Calculated properties

crystal  space group  method  atomic volume [Å^3/atom]
AgRuS3  P21  r2SCAN+rVV10  16.7